First-principles data

| Compound | Space group | Method | Remark | Formation energy [eV/atom] |
|---|---|---|---|---|
| trigonal MoTaNbC$_3$ | #156 | vdW-DF | doubtful: it includes the strain energy of another functional's geometry | -0.43 |